{"compound": "niobium phosphide NbP", "space_group": "#194", "system": "initial structure: wurtzite", "method": "r2SCAN", "remark": "doubtful: it includes the strain energy of another functional's geometry", "energy relative to the I41md structure [meV/atom]": 428.8}